Calculated properties

Q: What does LDA give for scandium gallium aluminum nitride (Sc2GaAl3N6) (P3m1, trigonal) (remark: doubtful: it includes the strain energy of another functional's geometry)?
A: The heat of formation is -1.62 eV/atom.

Q: What does GGA-PBEsol give for the Ba-Sr-La-Pt compound BaSrLa2Pt8 (Immm, orthorhombic)?
A: The heat of formation is -0.80 eV/atom.

Q: What does r²SCAN give for the Ta-V-Pt-Al compound TaVPt2Al2 (P-4m2, tetragonal)?
A: The heat of formation is -0.69 eV/atom.

Task: estimate the r²SCAN result for CsTlTe (P3m1).
Answer: heat of formation -0.80 eV/atom

Task: estimate the optB88-vdW result for the Y-Rh-Sn compound YRh2Sn (I4/mmm, tetragonal).
Answer: heat of formation -0.70 eV/atom

Q: What does PET-OMat-S (machine-learned potential) give for indium gallium arsenide (InGa5As6) (Pmm2, orthorhombic)?
A: The heat of formation is -0.31 eV/atom.

Q: What does LDA give for Rh4SrBaGe2As2 (Amm2, orthorhombic) (remark: doubtful: it includes the strain energy of another functional's geometry)?
A: The heat of formation is -0.78 eV/atom.

Task: estimate the MACE-MPA-0 (machine-learned potential) result for Cd2Zn2STe3 (C2, monoclinic).
Answer: heat of formation -0.53 eV/atom